Relaxed structures from a DFT study of these cases:
- Cu on In's site with added H near the interface of amorphous HfO2 on amorphous In2O3
- Cu on In's site near the interface of amorphous HfO2 on amorphous In2O3

They can include metastable forms and reference structures, such as a clean host or a free molecule. Learned potentials proposed many of the starting structures, and made any amorphous part.

A periodic cell (CuHHf40In51O158, charge +3), relaxed in r2SCAN:
251
Lattice="11 0 0 0 11 0 0 0 26.2338" pbc="T T T"
O 10.903 9.507 0.044
O 9.533 7.167 0.242
Hf 7.741 8.223 0.214
Hf 5.543 5.463 0.272
O 5.882 9.488 0.254
O 0.025 4.597 0.425
In 9.863 0.269 0.576
O 1.115 0.818 0.591
In 1.811 5.747 0.602
O 3.908 6.486 0.61
O 7.763 0.909 0.724
O 2.761 3.7 1.005
O 2.856 9.633 1.17
In 5.787 0.344 1.404
In 0.812 2.925 1.417
In 4.439 8.313 1.5
O 3.828 1.268 1.605
O 8.683 9.368 1.71
O 6.608 7.342 1.831
O 9.956 1.996 1.872
In 7.971 2.816 2.023
In 10.671 8.357 1.956
O 5.626 4.607 2.055
O 1.414 7.237 2.164
In 2.182 0.13 2.474
O 6.155 2.004 2.688
In 4.247 3.05 2.702
O 1.035 4.739 2.943
O 8.293 4.611 3.115
O 0.237 10.175 3.148
O 5.675 10.087 3.209
O 1.417 1.932 3.302
In 7.46 8.929 3.341
In 6.561 5.838 3.445
O 4.258 7.438 3.453
In 10.17 5.324 3.665
O 9.773 7.418 3.724
In 2.382 6.403 3.804
In 10.364 1.353 3.862
O 8.32 1.803 4.114
O 3.558 4.426 4.211
O 2.744 10.481 4.484
In 6.406 0.803 4.581
O 4.413 1.865 4.651
In 1.611 3.568 4.673
O 6.992 7.429 4.734
O 10.448 3.389 4.783
In 4.27 8.944 4.913
O 7.855 10.153 5.026
In 0.875 9.587 5.113
O 6.47 4.761 5.351
O 2.297 7.997 5.371
In 8.347 3.44 5.489
O 1.304 5.553 5.59
O 10.748 0.456 5.694
In 8.881 7.506 5.724
In 4.847 3.518 5.847
O 9.196 5.46 5.801
In 3.279 0.781 6.1
O 5.141 10.509 6.173
O 6.772 2.171 6.294
O 1.936 2.55 6.468
O 10.326 8.856 6.455
In 9.01 10.612 6.627
O 4.687 7.76 6.827
In 6.109 6.154 6.904
In 10.815 4.901 7.026
In 2.698 6.62 7.026
O 4.26 5.039 7.242
O 9.726 3.04 7.439
In 0.398 1.533 7.488
O 4.268 2.142 7.53
O 7.472 7.733 7.465
O 1.933 10.834 7.456
In 5.837 9.243 7.829
In 6.044 1.242 8.063
O 1.62 4.945 8.162
O 7.513 10.7 8.205
O 10.313 6.615 8.254
O 10.24 10.975 8.338
In 2.961 3.453 8.487
In 0.206 8.924 8.495
O 7.196 5.158 8.612
O 1.829 7.646 8.608
In 8.475 6.801 9.126
O 4.723 10.688 9.078
In 8.715 3.379 9.301
In 2.558 0.18 9.448
O 1.477 2.081 9.375
O 6.865 2.401 9.508
O 9.353 8.75 9.748
In 0.882 6.033 9.765
O 10.36 4.459 9.922
O 6.498 8.846 10.002
H 7.472 8.922 9.977
In 8.948 10.868 9.967
In 5.984 4.248 10.147
O 3.988 3.848 10.244
O 1.099 9.895 10.235
O 4.33 7.807 10.46
O 9.411 1.768 10.703
Cu 6.057 7.337 11.011
In 0.278 2.991 11.101
O 3.228 7.247 11.133
O 7.881 6.885 11.21
In 5.123 10.32 11.161
O 7.747 4.004 11.307
O 3.343 0.377 11.399
O 0.37 7.195 11.423
O 1.616 4.806 11.469
O 5.598 5.742 11.636
In 1.745 8.785 11.821
In 9.534 8.197 11.868
In 3.604 5.201 11.965
O 8.767 10.171 12.033
O 6.469 0.578 12.142
In 7.82 2.135 12.222
O 1.075 1.911 12.716
In 3.208 1.952 12.732
O 5.5 8.947 12.729
O 10.101 3.994 12.888
In 8.156 5.257 12.933
In 0.335 5.669 13.019
O 4.392 3.571 13.074
O 0.096 9.109 13.26
O 2.944 9.112 13.433
O 9.505 6.851 13.485
In 7.065 10.005 13.536
In 10.13 10.881 13.6
O 9.205 1.683 13.837
O 7.086 3.24 13.957
O 3.978 6.092 14.052
O 1.466 4.224 14.27
O 3.723 1.014 14.503
Hf 0.123 2.793 14.49
O 6.885 5.726 14.5
Hf 4.361 8.132 14.521
Hf 5.378 4.26 14.747
O 8.822 9.461 14.718
O 0.858 6.65 14.808
In 2.219 10.558 14.753
O 0.484 0.683 15.043
O 6.938 0.398 15.146
O 6.234 8.333 15.132
Hf 10.458 8.06 15.226
Hf 2.463 5.572 15.538
Hf 7.963 2.278 15.573
O 9.6 3.695 15.593
O 1.156 9.061 15.745
O 3.58 3.887 15.875
O 3.895 9.813 15.981
Hf 4.924 0.699 16.181
O 5.905 2.691 16.176
O 9.177 6.575 16.222
O 3.363 7.318 16.204
Hf 7.104 6.88 16.27
O 9.224 0.911 16.537
O 0.91 2.592 16.517
O 5.648 5.443 16.609
Hf 8.129 10.181 16.606
O 9.921 9.16 16.988
Hf 9.345 4.808 17.276
Hf 2.346 8.67 17.333
Hf 0.147 0.953 17.399
O 1.831 5.155 17.387
O 7.997 3.293 17.452
O 7.306 8.499 17.476
O 6.286 10.932 17.494
O 3.601 1.204 17.555
Hf 2.586 3.201 17.63
Hf 6.222 4.108 17.962
O 1.404 10.459 17.975
O 0.814 7.55 18.089
O 7.615 5.717 18.178
O 4.413 3.477 18.522
O 10.627 4.557 18.729
O 8.521 10.318 18.796
O 1.498 1.786 18.906
O 10.073 1.644 19.005
Hf 10.209 8.699 18.98
Hf 6.537 9.749 19.103
O 3.23 9.118 19.151
Hf 1.268 5.902 19.346
Hf 2.924 0.23 19.396
O 5.829 7.939 19.47
O 2.141 3.972 19.621
O 3.203 6.315 19.621
O 9.016 7.376 19.803
O 4.96 10.82 19.892
O 6.127 4.57 20.038
Hf 0.23 3.035 20.119
Hf 7.141 6.493 20.204
Hf 8.939 0.651 20.412
O 10.544 10.081 20.369
Hf 4.099 3.757 20.502
O 7.211 1.865 20.575
O 0.462 7.601 20.575
Hf 4.045 7.744 20.556
O 3.662 1.785 20.766
O 7.193 10.301 21.027
O 0.301 5.033 21.143
O 8.453 5.22 21.238
O 1.989 10.798 21.2
O 9.584 2.563 21.306
Hf 5.633 0.853 21.527
O 5.487 6.702 21.558
Hf 7.473 3.559 21.801
Hf 9.886 6.631 21.842
Hf 0.884 9.207 21.823
O 1.1 2.571 21.962
O 3.198 4.773 21.981
O 7.827 7.644 21.98
O 5.383 2.936 22.109
O 2.77 8.115 22.07
O 9.264 0.224 22.369
O 10.021 8.611 22.665
O 4.271 10.995 22.727
Hf 2.481 1.137 22.817
Hf 8.043 9.629 22.88
Hf 1.309 4.524 23.005
O 6.498 4.824 23.206
O 0.622 6.536 23.201
Hf 10.23 1.86 23.254
Hf 6.548 6.832 23.41
O 6.782 0.364 23.504
O 8.196 2.805 23.474
Hf 4.456 4.433 23.587
O 6.187 8.866 23.638
O 0.787 0.627 23.696
O 3.02 2.855 23.824
O 9.165 6.347 23.881
O 1.187 9.078 23.876
O 10.74 3.738 23.982
O 4.616 6.446 24.045
Hf 2.663 7.345 24.035
O 2.501 5.275 24.494
Hf 5.047 10.344 24.521
Hf 10.488 7.926 24.703
O 8.608 9.09 24.816
O 3.118 0.436 24.869
O 3.578 8.928 24.928
O 9.384 1.197 25.004
Hf 7.447 1.823 25.084
In 9.425 4.827 25.358
O 4.996 3.874 25.477
O 6.879 6.618 25.504
O 5.505 1.141 25.594
O 1.321 7.416 25.629
Hf 1.851 10.052 25.646
In 3.561 2.239 25.881
O 7.862 3.637 26.183

A periodic cell (CuHHf40In51O158, charge +3), relaxed in r2SCAN:
251
Lattice="11 0 0 0 11 0 0 0 26.2338" pbc="T T T"
O 10.887 9.497 0.029
Hf 5.351 5.504 0.157
O 5.834 9.506 0.248
O 9.502 7.204 0.317
Hf 7.716 8.216 0.264
O 10.917 4.574 0.423
O 1.089 0.841 0.548
In 9.796 0.225 0.626
O 3.756 6.559 0.598
O 7.706 0.892 0.733
In 1.678 5.741 0.79
O 2.699 3.72 0.969
O 2.796 9.701 1.154
In 0.752 2.89 1.34
In 5.726 0.385 1.393
In 4.362 8.366 1.485
O 3.782 1.314 1.584
O 8.665 9.445 1.704
O 9.913 1.982 1.85
O 6.559 7.509 1.878
In 7.941 2.846 1.977
O 5.538 4.727 1.971
In 10.651 8.433 1.962
O 1.402 7.356 2.218
In 2.146 0.191 2.472
O 6.098 2.096 2.63
In 4.205 3.134 2.65
O 0.993 4.829 2.854
O 8.219 4.67 3.087
O 0.199 10.261 3.125
O 5.618 10.204 3.225
O 1.359 2.002 3.256
In 6.479 5.962 3.37
In 7.415 9.068 3.354
O 4.235 7.55 3.463
In 10.124 5.407 3.573
O 9.772 7.501 3.693
In 2.377 6.511 3.836
In 10.314 1.428 3.882
O 8.278 1.918 4.029
O 3.491 4.546 4.125
O 2.687 10.603 4.518
In 6.357 0.933 4.551
O 4.338 2.01 4.607
In 1.576 3.641 4.603
O 10.411 3.49 4.741
O 6.98 7.522 4.699
In 4.236 9.094 4.906
O 7.888 10.339 4.965
In 0.823 9.666 5.086
In 8.226 3.634 5.285
O 6.367 4.954 5.276
O 2.265 8.107 5.367
O 1.279 5.637 5.526
O 10.753 0.544 5.712
O 9.147 5.555 5.667
In 8.912 7.612 5.672
In 4.769 3.7 5.774
In 3.259 0.918 6.125
O 5.119 10.698 6.131
O 6.717 2.387 6.151
O 1.908 2.63 6.411
O 10.355 8.946 6.477
In 9.015 10.663 6.646
In 6.053 6.446 6.769
O 4.63 8.005 6.82
In 10.776 4.965 6.88
In 2.63 6.77 7.026
O 4.178 5.249 7.137
O 7.507 8.137 7.246
In 0.421 1.649 7.525
O 4.266 2.367 7.479
O 9.861 3.155 7.505
O 1.944 10.944 7.615
In 5.83 9.482 7.829
In 6.1 1.547 7.983
O 1.56 5.066 8.134
O 7.508 10.975 8.14
O 10.064 6.424 8.227
O 10.205 0.159 8.393
In 3.019 3.695 8.481
O 6.936 5.795 8.584
O 1.68 7.767 8.58
In 0.414 9.371 8.557
O 4.799 0.044 9.013
In 8.368 7.324 8.982
O 6.996 2.893 9.191
In 8.924 3.558 9.347
O 1.636 2.223 9.399
In 2.733 0.379 9.582
In 0.682 6.165 9.65
O 9.62 8.891 9.689
O 6.506 9.068 9.856
In 6.074 4.579 10.031
In 8.748 10.988 9.983
O 4.106 4.13 10.186
O 10.433 4.581 10.247
O 4.323 8.033 10.45
O 1.332 10.067 10.468
O 9.577 1.894 10.639
Cu 6.06 7.609 10.86
O 3.292 7.238 11.037
In 5.478 10.596 11.017
In 0.479 2.981 11.089
O 7.876 7.227 11.102
O 7.761 4.264 11.31
O 3.696 0.543 11.472
O 0.485 7.148 11.456
O 7.147 0.755 11.558
O 1.707 4.723 11.615
O 5.68 6.042 11.709
In 9.7 8.226 11.778
In 1.928 8.661 11.863
O 9.248 10.242 11.943
In 3.68 5.251 11.991
In 8.287 2.532 12.313
O 6.22 9.329 12.626
O 1.135 1.657 12.673
In 7.692 5.806 12.704
In 3.247 1.925 12.919
O 10.196 3.61 12.913
In 0.195 5.474 12.949
In 10.803 0.04 13.043
O 4.431 3.558 13.084
O 9.473 6.793 13.339
O 0.279 9.043 13.316
H 5.989 8.785 13.406
In 7.708 10.588 13.372
O 3.2 9.026 13.471
O 9.223 1.329 13.866
O 7.027 2.922 14.032
O 3.808 5.975 14.127
O 1.451 3.947 14.303
O 6.864 5.472 14.525
O 3.782 0.86 14.602
Hf 0.092 2.596 14.596
O 8.783 9.243 14.731
Hf 5.387 4.034 14.817
O 0.758 6.434 14.756
Hf 4.12 7.89 14.868
O 6.026 7.949 14.942
In 2.292 10.376 14.86
O 0.581 0.529 15.019
O 6.94 0.263 15.196
Hf 10.457 8.005 15.169
Hf 2.333 5.332 15.545
O 9.59 3.524 15.63
Hf 7.954 2.123 15.661
O 1.25 8.825 15.78
O 3.546 3.706 15.914
O 9.144 6.448 16.175
Hf 7.082 6.727 16.231
O 3.867 9.62 16.205
Hf 4.943 0.551 16.289
O 5.893 2.527 16.286
O 3.252 7.022 16.456
O 9.242 0.769 16.581
O 0.871 2.407 16.607
O 5.64 5.284 16.62
Hf 8.172 10.013 16.567
O 9.948 9.011 16.99
Hf 9.336 4.708 17.283
O 7.159 8.402 17.348
O 1.711 4.941 17.405
Hf 0.118 0.778 17.472
O 7.997 3.187 17.495
Hf 2.289 8.481 17.503
O 6.356 10.871 17.545
O 3.57 1.052 17.617
Hf 2.561 3.033 17.682
Hf 6.219 3.991 18.008
O 0.74 7.369 18.149
O 1.346 10.267 18.066
O 7.599 5.619 18.177
O 4.4 3.352 18.546
O 10.559 4.42 18.782
O 8.531 10.111 18.812
O 10.043 1.499 19.039
O 1.472 1.619 18.976
Hf 10.184 8.579 19.017
Hf 6.525 9.62 19.102
O 3.189 8.986 19.287
Hf 1.225 5.738 19.384
Hf 2.904 0.088 19.464
O 5.803 7.814 19.506
O 2.122 3.823 19.646
O 3.153 6.221 19.609
O 8.969 7.266 19.802
O 4.962 10.71 19.885
Hf 0.197 2.893 20.148
O 6.113 4.462 20.066
Hf 7.117 6.381 20.241
Hf 8.916 0.506 20.436
O 10.524 9.955 20.416
Hf 4.09 3.61 20.52
O 7.199 1.748 20.58
O 0.421 7.47 20.624
Hf 4.022 7.577 20.635
O 3.636 1.648 20.805
O 7.186 10.184 21.023
O 0.291 4.904 21.166
O 9.56 2.434 21.327
O 8.445 5.107 21.26
O 1.956 10.669 21.261
Hf 5.63 0.728 21.54
O 5.48 6.576 21.634
Hf 7.469 3.441 21.809
O 3.197 4.683 21.945
Hf 9.861 6.524 21.879
Hf 0.863 9.068 21.865
O 1.068 2.43 21.985
O 7.816 7.541 21.991
O 5.378 2.821 22.117
O 2.739 7.942 22.146
O 9.252 0.11 22.392
O 9.995 8.505 22.701
O 4.251 10.866 22.718
Hf 2.481 1.035 22.831
Hf 8.017 9.524 22.899
Hf 1.304 4.419 23.014
O 6.504 4.718 23.223
Hf 10.225 1.732 23.279
O 0.512 6.395 23.255
O 6.757 0.267 23.479
O 8.213 2.72 23.483
Hf 6.62 6.717 23.483
Hf 4.447 4.364 23.561
O 6.17 8.755 23.658
O 0.801 0.509 23.774
O 2.984 2.797 23.793
O 9.032 6.27 23.918
O 1.162 8.955 23.918
O 10.745 3.611 23.996
Hf 2.645 7.263 24.149
O 4.676 6.333 24.2
O 2.528 5.202 24.424
Hf 5.036 10.266 24.537
O 3.136 0.409 24.846
Hf 10.445 7.85 24.755
O 8.572 9.031 24.827
O 9.353 1.082 25.011
O 3.537 8.889 24.973
Hf 7.42 1.745 25.084
In 9.379 4.688 25.287
O 4.948 3.809 25.458
O 5.478 1.103 25.554
O 6.869 6.572 25.595
Hf 1.795 10.097 25.606
O 1.234 7.264 25.658
In 3.516 2.224 25.863
O 7.85 3.536 26.138

A periodic cell (CuHHf40In51O158, charge +3), relaxed in r2SCAN:
251
Lattice="11 0 0 0 11 0 0 0 26.2338" pbc="T T T"
O 10.897 9.5 0.031
Hf 5.358 5.512 0.156
O 9.511 7.212 0.315
Hf 7.722 8.224 0.251
O 5.846 9.504 0.254
O 10.937 4.571 0.395
In 9.811 0.229 0.615
O 1.095 0.843 0.55
O 3.762 6.561 0.608
O 7.716 0.891 0.726
In 1.681 5.742 0.779
O 2.706 3.721 0.975
O 2.795 9.689 1.168
In 5.731 0.39 1.39
In 0.755 2.904 1.356
In 4.374 8.368 1.492
O 3.781 1.31 1.584
O 8.656 9.442 1.702
O 9.919 1.982 1.844
O 6.57 7.489 1.883
In 7.944 2.825 1.976
O 5.538 4.712 1.965
In 10.626 8.423 1.964
O 1.358 7.327 2.228
In 2.139 0.19 2.471
O 6.094 2.091 2.639
In 4.193 3.131 2.657
O 0.972 4.797 2.855
O 8.24 4.634 3.103
O 0.18 10.253 3.125
O 5.609 10.185 3.204
O 1.355 1.996 3.268
In 6.525 5.909 3.347
In 7.396 9.033 3.343
O 4.198 7.559 3.462
In 10.133 5.401 3.63
O 9.701 7.489 3.694
In 2.358 6.491 3.834
In 10.315 1.405 3.867
O 8.275 1.857 4.025
O 3.465 4.543 4.135
O 2.652 10.606 4.516
In 6.341 0.895 4.551
O 4.316 2.005 4.604
In 1.552 3.634 4.628
O 10.384 3.463 4.75
O 6.92 7.479 4.707
In 4.18 9.106 4.883
O 7.873 10.261 4.973
In 0.792 9.663 5.094
In 8.227 3.571 5.299
O 6.365 4.909 5.274
O 2.212 8.092 5.354
O 1.174 5.636 5.509
O 10.743 0.535 5.709
O 9.1 5.543 5.711
In 8.874 7.614 5.678
In 4.763 3.673 5.787
In 3.258 0.913 6.126
O 6.705 2.32 6.143
O 5.093 10.682 6.088
O 1.919 2.638 6.438
O 10.317 8.936 6.499
In 5.947 6.523 6.595
In 8.996 10.688 6.636
O 4.551 8.046 6.812
In 10.713 4.974 6.943
In 2.559 6.769 7.022
O 4.135 5.276 7.07
O 7.446 8.083 7.243
In 0.415 1.63 7.532
O 4.282 2.357 7.511
O 9.851 3.116 7.502
O 1.929 10.946 7.583
In 5.799 9.488 7.811
In 6.123 1.551 8.052
O 1.525 5.074 8.121
O 7.475 10.944 8.101
H 7.205 4.975 8.181
O 9.944 6.382 8.348
O 10.155 0.159 8.399
In 2.967 3.676 8.455
O 6.791 5.791 8.532
O 1.583 7.728 8.575
In 0.388 9.386 8.556
O 7.048 3.221 8.813
In 8.309 7.433 9.031
O 4.792 10.997 8.989
O 1.602 2.22 9.399
In 9.001 3.368 9.424
In 2.742 0.409 9.55
In 0.657 6.108 9.704
O 6.529 8.958 9.823
O 9.599 8.955 9.8
In 8.679 10.914 10.044
O 4.057 4.098 10.17
In 6.031 4.449 10.167
O 10.483 4.454 10.224
O 4.312 7.872 10.323
O 1.358 10.068 10.357
O 9.604 1.769 10.733
Cu 6.033 7.547 10.894
O 7.021 0.925 11.015
In 5.448 10.548 11.017
O 7.864 7.128 11.134
O 3.278 7.271 11.073
In 0.495 2.909 11.201
O 7.758 4.08 11.306
O 3.707 0.64 11.402
O 0.428 7.168 11.463
O 1.69 4.774 11.568
O 5.696 5.943 11.709
In 9.631 8.225 11.847
In 1.827 8.73 11.812
In 3.651 5.272 11.98
O 8.711 10.11 12.216
In 8.15 2.266 12.297
O 5.517 9.212 12.64
In 7.796 5.623 12.713
O 1.176 1.697 12.819
In 3.26 1.969 12.884
O 10.21 3.692 12.924
In 0.241 5.511 12.984
O 4.461 3.601 13.062
O 0.149 9.013 13.308
O 9.454 6.765 13.401
O 2.97 9.071 13.464
In 7.159 9.668 13.687
In 10.172 10.754 13.679
O 9.265 1.535 13.959
O 7.015 2.898 13.995
O 3.894 6.094 14.029
O 1.503 4.08 14.301
Hf 0.165 2.659 14.534
O 6.903 5.478 14.54
O 3.782 0.946 14.599
Hf 4.306 8.054 14.574
Hf 5.433 4.036 14.797
O 0.821 6.48 14.794
O 8.899 9.289 14.839
In 2.26 10.484 14.81
O 6.264 8.055 14.936
O 6.98 0.186 15.179
O 0.512 0.541 15.159
Hf 10.515 7.936 15.271
Hf 2.47 5.445 15.513
Hf 8.007 2.127 15.632
O 9.621 3.552 15.641
O 1.218 8.922 15.782
O 3.612 3.769 15.879
O 3.958 9.691 16.034
O 9.179 6.452 16.224
O 3.392 7.203 16.236
Hf 4.98 0.574 16.254
O 5.947 2.538 16.26
Hf 7.122 6.729 16.279
O 9.266 0.784 16.606
O 0.948 2.489 16.575
O 5.683 5.293 16.635
Hf 8.202 10.057 16.697
O 9.963 8.998 17.066
Hf 9.372 4.689 17.293
Hf 0.202 0.839 17.439
O 1.875 5.05 17.394
O 7.184 8.404 17.396
Hf 2.382 8.537 17.397
O 8.035 3.175 17.507
O 3.625 1.078 17.598
Hf 2.619 3.097 17.648
O 6.373 10.894 17.575
Hf 6.265 3.99 18.012
O 1.44 10.327 18.016
O 0.85 7.426 18.128
O 7.639 5.618 18.204
O 4.45 3.358 18.543
O 10.659 4.445 18.741
O 8.541 10.137 18.85
O 1.526 1.667 18.946
O 10.096 1.521 19.033
Hf 10.259 8.584 19.051
Hf 6.528 9.644 19.141
O 3.265 9.001 19.21
Hf 2.945 0.116 19.434
Hf 1.302 5.781 19.365
O 5.846 7.829 19.529
O 2.168 3.858 19.627
O 3.231 6.219 19.645
O 9.033 7.267 19.827
O 4.978 10.729 19.915
Hf 0.246 2.922 20.133
O 6.148 4.476 20.076
Hf 7.154 6.393 20.248
Hf 8.952 0.544 20.431
O 10.57 9.989 20.42
Hf 4.12 3.64 20.513
O 7.227 1.769 20.582
O 0.486 7.506 20.615
Hf 4.059 7.62 20.634
O 3.668 1.679 20.804
O 7.199 10.209 21.043
O 0.329 4.935 21.147
O 2.009 10.679 21.235
O 9.596 2.461 21.318
O 8.48 5.123 21.27
Hf 5.656 0.758 21.557
O 5.501 6.594 21.64
Hf 7.495 3.462 21.811
Hf 9.9 6.544 21.869
Hf 0.901 9.105 21.877
O 1.106 2.456 21.968
O 3.219 4.689 21.953
O 7.839 7.559 21.992
O 5.405 2.842 22.127
O 2.775 7.978 22.149
O 9.267 0.133 22.385
O 10.022 8.524 22.695
O 4.275 10.887 22.725
Hf 2.507 1.053 22.816
Hf 8.042 9.541 22.896
Hf 1.328 4.438 23.003
O 6.529 4.735 23.228
O 0.551 6.418 23.244
Hf 10.247 1.75 23.268
O 6.779 0.285 23.49
O 8.235 2.735 23.483
Hf 6.635 6.734 23.479
Hf 4.469 4.37 23.563
O 0.814 0.507 23.722
O 6.19 8.772 23.663
O 3.008 2.802 23.797
O 9.068 6.285 23.915
O 1.184 8.965 23.926
O 10.765 3.628 23.976
Hf 2.662 7.27 24.145
O 4.693 6.342 24.205
O 2.544 5.21 24.427
Hf 5.047 10.274 24.54
O 3.136 0.411 24.848
Hf 10.462 7.859 24.754
O 8.591 9.043 24.826
O 9.375 1.097 25.004
O 3.557 8.892 24.982
Hf 7.436 1.749 25.078
In 9.389 4.687 25.274
O 4.96 3.816 25.461
O 5.487 1.108 25.556
O 6.881 6.575 25.593
Hf 1.813 10.091 25.62
O 1.252 7.277 25.659
In 3.522 2.229 25.864
O 7.864 3.538 26.139

A periodic cell (CuHHf40In51O158, charge +3), relaxed in r2SCAN:
251
Lattice="11 0 0 0 11 0 0 0 26.2338" pbc="T T T"
O 10.904 9.505 0.034
Hf 5.448 5.516 0.223
Hf 7.73 8.226 0.233
O 5.872 9.505 0.239
O 9.527 7.192 0.276
O 10.987 4.587 0.411
In 9.845 0.252 0.599
O 1.104 0.83 0.57
O 3.832 6.545 0.62
O 7.748 0.902 0.725
In 1.752 5.751 0.703
O 2.736 3.713 0.987
O 2.84 9.664 1.164
In 5.765 0.368 1.391
In 0.788 2.91 1.383
In 4.422 8.352 1.534
O 3.808 1.291 1.588
O 8.672 9.397 1.707
O 6.559 7.408 1.831
O 9.936 1.994 1.866
In 7.956 2.834 2.004
O 5.58 4.668 2.011
In 10.657 8.383 1.955
O 1.412 7.294 2.2
In 2.17 0.154 2.475
O 6.126 2.047 2.664
In 4.227 3.09 2.671
O 1.008 4.774 2.895
O 8.248 4.636 3.106
O 0.212 10.212 3.119
O 5.638 10.128 3.191
O 1.389 1.956 3.278
In 7.436 8.997 3.344
In 6.509 5.894 3.422
O 4.247 7.475 3.49
In 10.141 5.357 3.629
O 9.799 7.459 3.729
In 2.371 6.44 3.83
In 10.334 1.386 3.872
O 8.288 1.853 4.085
O 3.52 4.465 4.171
O 2.704 10.506 4.498
In 6.362 0.851 4.569
O 4.363 1.908 4.633
In 1.587 3.59 4.639
O 6.998 7.478 4.698
O 10.428 3.423 4.772
In 4.244 8.982 4.958
O 7.845 10.247 4.993
In 0.824 9.59 5.074
O 6.4 4.849 5.336
In 8.275 3.513 5.41
O 2.265 8.03 5.389
O 1.272 5.574 5.558
O 10.741 0.473 5.69
O 9.154 5.481 5.713
In 8.88 7.529 5.718
In 4.795 3.577 5.816
In 3.238 0.817 6.106
O 6.71 2.265 6.241
O 5.108 10.57 6.179
O 1.895 2.557 6.434
O 10.325 8.882 6.471
In 9.001 10.628 6.623
In 10.757 4.886 6.947
In 6.05 6.237 6.908
O 4.641 7.834 6.867
In 2.624 6.659 7.04
O 4.176 5.099 7.191
O 9.707 3.05 7.437
O 7.454 7.865 7.369
In 0.375 1.569 7.5
O 4.222 2.216 7.53
O 1.896 10.855 7.523
In 5.823 9.299 7.904
In 6.026 1.333 8.018
O 1.539 4.966 8.145
O 10.132 6.436 8.242
O 7.484 10.791 8.152
O 10.178 0.054 8.367
In 2.971 3.575 8.489
In 0.353 9.183 8.49
O 7.063 5.4 8.645
O 1.707 7.646 8.611
O 4.731 10.823 9.049
In 8.379 7.074 9.099
In 8.759 3.341 9.32
O 1.522 2.153 9.38
O 6.854 2.532 9.438
In 2.645 0.311 9.481
In 0.694 6.038 9.712
O 9.594 8.761 9.738
O 6.571 8.988 9.979
In 8.767 10.729 9.955
O 10.342 4.383 10.054
O 4.048 4.125 10.189
In 6.047 4.362 10.153
O 1.232 10.007 10.285
O 4.354 7.923 10.393
O 9.357 1.686 10.697
Cu 6.107 7.532 10.964
In 0.314 2.906 11.11
O 3.297 7.325 11.118
In 5.196 10.338 11.108
O 7.886 6.98 11.193
O 3.48 0.5 11.404
O 7.708 4.032 11.387
O 1.607 4.761 11.447
O 0.428 7.167 11.449
O 5.59 5.955 11.753
In 9.563 8.163 11.848
In 1.773 8.779 11.801
In 3.549 5.256 11.954
O 8.774 10.121 12.057
O 6.511 0.584 12.159
In 7.86 2.119 12.231
O 1.084 1.849 12.747
H 5.98 5.966 12.671
O 5.474 8.973 12.749
In 3.225 1.974 12.797
O 10.141 3.946 12.95
O 4.428 3.611 13.035
In 0.399 5.631 13.011
In 8.313 5.13 13.073
O 0.111 9.068 13.276
O 2.934 9.142 13.438
O 9.556 6.799 13.475
In 7.086 9.98 13.523
In 10.147 10.845 13.58
O 9.227 1.645 13.867
O 7.157 3.234 14.024
O 3.877 6.138 13.99
O 1.512 4.168 14.267
O 6.71 5.771 14.252
Hf 0.148 2.753 14.519
Hf 4.35 8.148 14.499
O 3.724 1.028 14.56
O 8.834 9.417 14.725
Hf 5.392 4.165 14.759
In 2.219 10.55 14.781
O 0.846 6.576 14.85
O 0.476 0.64 15.073
O 6.238 8.329 15.121
O 6.96 0.355 15.161
Hf 10.479 8.029 15.208
Hf 2.481 5.546 15.541
Hf 7.992 2.204 15.616
O 9.618 3.65 15.627
O 1.179 9.01 15.752
O 3.611 3.862 15.869
O 3.9 9.784 15.984
Hf 4.944 0.648 16.206
O 5.929 2.626 16.197
O 9.123 6.5 16.15
Hf 7.1 6.874 16.221
O 3.409 7.278 16.218
O 0.943 2.554 16.524
O 5.745 5.362 16.535
O 9.242 0.84 16.568
Hf 8.145 10.112 16.611
O 9.916 9.053 16.991
Hf 9.341 4.781 17.295
Hf 2.366 8.617 17.343
Hf 0.174 0.916 17.411
O 1.866 5.117 17.398
O 8.023 3.238 17.488
O 7.29 8.425 17.472
O 6.309 10.873 17.505
O 3.631 1.168 17.582
Hf 2.607 3.165 17.643
Hf 6.257 4.069 17.976
O 1.42 10.414 17.974
O 0.835 7.503 18.101
O 7.619 5.683 18.189
O 4.435 3.47 18.514
O 10.644 4.523 18.724
O 8.54 10.245 18.798
O 1.516 1.745 18.911
O 10.089 1.601 19.009
Hf 10.23 8.653 18.995
Hf 6.548 9.696 19.118
O 3.242 9.072 19.164
Hf 2.942 0.182 19.408
Hf 1.29 5.861 19.356
O 5.836 7.893 19.495
O 2.16 3.927 19.622
O 3.221 6.282 19.634
O 9.03 7.331 19.805
O 4.976 10.771 19.9
O 6.147 4.53 20.047
Hf 0.243 2.995 20.123
Hf 7.15 6.454 20.225
Hf 8.954 0.605 20.411
O 10.56 10.044 20.378
Hf 4.12 3.713 20.504
O 7.226 1.825 20.569
O 0.476 7.566 20.588
Hf 4.054 7.701 20.591
O 3.678 1.744 20.763
O 7.212 10.263 21.024
O 0.32 4.994 21.138
O 8.473 5.179 21.244
O 2.003 10.751 21.207
O 9.598 2.52 21.306
Hf 5.653 0.812 21.536
O 5.494 6.661 21.593
Hf 7.491 3.517 21.801
Hf 0.895 9.167 21.844
Hf 9.899 6.596 21.851
O 1.112 2.524 21.957
O 3.219 4.737 21.964
O 7.839 7.607 21.979
O 5.402 2.895 22.11
O 2.773 8.059 22.104
O 9.274 0.185 22.367
O 10.026 8.577 22.674
O 4.277 10.956 22.721
Hf 2.5 1.104 22.813
Hf 8.049 9.594 22.884
Hf 1.326 4.489 23.001
O 6.518 4.789 23.204
O 0.595 6.485 23.214
Hf 10.243 1.811 23.257
Hf 6.596 6.791 23.442
O 6.787 0.33 23.487
O 8.22 2.773 23.473
Hf 4.469 4.411 23.579
O 6.189 8.828 23.634
O 0.807 0.573 23.697
O 3.023 2.836 23.807
O 9.125 6.322 23.891
O 1.187 9.027 23.898
O 10.758 3.69 23.974
O 4.663 6.402 24.134
Hf 2.666 7.313 24.086
O 2.529 5.248 24.454
Hf 5.052 10.313 24.527
Hf 10.479 7.899 24.726
O 8.598 9.065 24.815
O 3.13 0.432 24.857
O 3.569 8.92 24.941
O 9.388 1.145 24.999
Hf 7.453 1.791 25.081
In 9.413 4.768 25.316
O 4.983 3.865 25.475
O 6.896 6.596 25.536
O 5.504 1.135 25.568
O 1.29 7.347 25.641
Hf 1.841 10.075 25.633
In 3.554 2.243 25.869
O 7.882 3.583 26.157
